Calculated properties

Task: estimate the DD-PBE0 on HSE06 geometries result for interstitial oxygen in zinc oxide (ZnO) (charge +1, spin 1/2, about C1 symmetry, nucleus: Zn with 4 O at 1.97 to 1.98 Å, 2.92 Å from the atom with the most spin).
Answer: C_Q(⁶⁷Zn) -2.09 MHz and Voronoi spin population of the atom 0.000 electrons

Q: What does HSE06 give for an O vacancy with added 2 H near the interface of amorphous HfO2 on amorphous In2O3 (1.0 Å into the amorphous HfO2 from interface 1) (remark: one site in one model; one charge is only metastable; the passivant doesn't stay bonded at the defect; this method missed its lab check)?
A: The (+4/+2) charge transition level above the VBM of amorphous In2O3 is 2.46 eV.

Task: estimate the r2SCAN+rVV10 result for anatase TiO2 with 1 W for Ti and 2 N for O in 8 formula units (lowest arrangement found, stress-free, space group Cm, the ideal anatase cell's axes a ≤ b) (remark: this method missed its lab check).
Answer: frequency of the a-polarised soft phonon 262 cm⁻¹, soft-mode frequency (E ∥ b) 167 cm⁻¹, soft-mode frequency ω_s in the c direction 304 cm⁻¹, soft-mode dielectric strength normalised to the sum over all polar phonons (E ∥ a) 0.63, fraction of the b-axis ionic permittivity due to the soft mode 0.11 and soft-mode share of the c-axis lattice permittivity 0.35

Q: What does HSE06 give for an iron dopant on a hafnium site in monoclinic hafnium oxide (#14) (charge +1, spin 5/2, about C1 symmetry, nucleus: O with 1 Fe at 1.87 Å and 2 Hf at 2.09 to 2.10 Å, 1.87 Å from the atom with the most spin)?
A: The oxygen-17 hyperfine interaction tensor eigenvalue closest to zero is -3.71 MHz, the intermediate-magnitude principal value of the ¹⁷O hyperfine tensor is 4.98 MHz, the principal component of A(¹⁷O) with the largest absolute value is -10.4 MHz and the core-polarisation term of the isotropic ¹⁷O HFCC is -0.72 MHz.

Task: estimate the r²SCAN result for B migration by the vacancy mechanism in wurtzite GaN (P63mc) (path: the lowest for long-range travel, on Ga's site, paired with a vacancy of Ga, charge -3) (remark: a rival form or path lies close; not checked against measurements).
Answer: lowest principal component of the activation elastic dipole tensor, transition state minus the orientation average of the ground state (positive if the crystal expands) 2.7 eV, intermediate principal value of the saddle-point elastic dipole tensor relative to the orientation-averaged ground state (positive = expansive) 6.6 eV and ΔP_max, largest principal elastic dipole of the transition state after subtracting the orientation-averaged ground-state dipole (positive for dilatation of the crystal) 14.6 eV

Q: What does r²SCAN give for a Zn atom (bonded to 4 O and 1 H; to 4 O without the defect; 1.81 Å from the defect) at an O vacancy holding two H (charge 0; as two H on metals; the missing O was bonded to 3 In and 1 Ga; nearest metals Ga at 1.9 Å, In at 2.3 Å, In at 2.4 Å, In at 2.8 Å and In at 3.6 Å) in low-density non-crystalline InGaZnO4 (mass density 5.53 g/cm³) (remark: such values missed their lab check; a learned potential made the glass; includes a lasting rearrangement of the glass; the sign means little, as η is near 1)?
A: The ⁶⁷Zn C_Q is -6.9 MHz and the quadrupolar asymmetry parameter η_Q is 0.98.

Q: What does ωB97M-V//ωB97X-D3(BJ) give for gaseous HfCl3(NH3) (name: amminetrichlorohafnium)?
A: The Hf 5d weight in the excess-electron MO of the relaxed anion is 55 %, the Hf 6s weight in the excess-electron MO of the relaxed anion is 35 %, the residual weight of the relaxed anion's extra-electron orbital after projecting out the occupied free-atom shells is 6 % and the rms radius of the anion orbital holding the extra electron after geometry relaxation is 2.1 angstrom.

Q: What does scalar-relativistic MP2 give for an isolated system of one neutral zirconium atom and one neutral niobium atom (lowest electronic state found, relative to the separated-atom limit) (remark: not checked against measurements; far from CCSD(T), as second order isn't enough)?
A: The potential energy of interaction with the atoms 1.5 Å apart is 10.61 eV, the potential energy of interaction with the atoms 1.6 Å apart is 3.140 eV and the potential energy of interaction with the atoms 1.8 Å apart is -3.677 eV.

Task: estimate the r²SCAN result for an O atom (neighbours Zn at 1.93 Å (which has 4 O), Zn at 2.10 Å (4 O), In at 2.13 Å (5 O), In at 2.42 Å (4 O); 3.05 Å from the defect) at an O vacancy holding one H (charge -1; as H on metal; the missing O was bonded to 2 In and 2 Zn; nearest metals In at 1.6 Å, In at 1.9 Å, In at 2.5 Å, Zn at 2.5 Å and Zn at 2.8 Å) in amorphous In-Ga-Zn oxide (In:Ga:Zn = 5:1:6) (remark: such values missed their lab check; a learned potential made the glass; it may ionize in a larger cell; metals trap two of the electrons, and in HSE06 such forms are almost never as stable as charge +1; includes a lasting rearrangement of the glass).
Answer: C_Q (e²qQ/h) of ¹⁷O -2.51 MHz and quadrupolar asymmetry parameter η_Q 0.65

Task: estimate the ωB97X-D3(BJ) result for the gas-phase protolysis InF3 + HCl → InClF2 + HF.
Answer: S(products) − S(reactants) at 298 K and 1 bar 5.1 J/(mol K) and change in zero-point energy on reaction 5.0 kJ mol⁻¹

Task: estimate the ωB97M-V/SMD//B3LYP-D4 result for Y–O bond cleavage by H3PO4 in the yttrium silicate cluster model Y(OH)2(H2O)-OSi(OH)3 in aqueous solution (3 extra explicit H2O, [etchant] = 1 M, incoming ligand coordinates to the metal first) (remark: this method missed its lab check; the change with temperature is unreliable; rough, as its top isn't a saddle; the metal has fewer neighbors than in many solids, so may react far more easily than its film; the metal may hold too few waters; ωB97M-V's barriers on metals are below measured ones; forms with a further bridge, which can be much lower, were left out).
Answer: Gibbs free energy barrier at 80 °C (largest rise from the reactants or any preceding minimum, including off-path minima) 54.7 kJ mol⁻¹, per-bond log10 TST rate (rate in s⁻¹) for 1 M etchant at T = 80 °C 4.8, Gibbs free energy barrier at 160 °C (largest rise from the reactants or any preceding minimum, including off-path minima) 56.0 kJ mol⁻¹ and per-bond log10 TST rate (rate in s⁻¹) for 1 M etchant at T = 160 °C 6.2

Q: What does harmonic transition-state theory on optB88-vdW//rev-vdW-DF2 give for the elementary step CF2* + * → CF* + F* on Co(0001) (remark: the same calculation in rev-vdW-DF2 missed its lab check on barriers)?
A: The log10 of the forward rate constant in s⁻¹ at 200 °C is 10.9, the log10 of the forward rate constant in s⁻¹ at 300 °C is 11.2, the log10 of the forward rate constant in s⁻¹ at 400 °C is 11.5 and the log₁₀(k_−1/s⁻¹), reverse step, per site with θ = 1 for each reacting adsorbate, T = 300 °C is 0.1.

Task: estimate the r²SCAN result for Ge2LaLi (#62) (after r2SCAN structural relaxation, unit cell with b < a < c).
Answer: v_F (Fermi-surface average) 3.96 ×10⁵ m/s

Task: estimate the transition-state theory with Eckart tunneling on PBE0-D3(BJ)//ωB97X-D3(BJ) result for the gas-phase reaction MoOF4 + Si(OH)(OSiH3)3 → MoO(OH)F3 + SiF(OSiH3)3 (second reactant: a molecular model of a lone silanol; surface modeled: silica) (remark: not checked against measurements).
Answer: log10 of the high-pressure-limit rate constant (cm³ molecule⁻¹ s⁻¹) at 100 °C -20.0, log10 of the high-pressure-limit rate constant (cm³ molecule⁻¹ s⁻¹) at 200 °C -19.3, log10 of the high-pressure-limit rate constant (cm³ molecule⁻¹ s⁻¹) at 300 °C -18.8 and log10 of the high-pressure-limit rate constant (cm³ molecule⁻¹ s⁻¹) at 400 °C -18.5

Q: What does B2GP-PLYP-D3(BJ)//ωB97X-D3(BJ) give for dissociative electron capture by gaseous SnF2I to give SnFI + F⁻ (remark: not checked against measurements)?
A: The 0 K thermochemical limit for the reaction is -0.48 eV.

Task: estimate the r²SCAN result for hydrogen interstitial near the heterointerface of an amorphous ZrO2 film on amorphous Al2O3 (2.8 Å from interface 1 in a-ZrO2, bonded to 1 O for q = +1 and to 2 Zr for q = -1, E_F at the VBM of a-ZrO2, relative to H2 molecules) (remark: one site in one model; the H stays a proton, with its electrons on the stack's own atoms; not checked against measurements).
Answer: formation energy (q = 0) 1.21 eV